Calculations on C4H10 (space group P21/c) (-3.6% biaxial strain in the (001) plane) with rVV10 (remark: doubtful: two programs disagree under rVV10) yield a volume of 7 A^3/atom.
With rVV10, we obtain for monoclinic TiZr₂HfTe₈ (space group P2/m, No. 10) (2 GPa) a volume of 29 A^3/atom.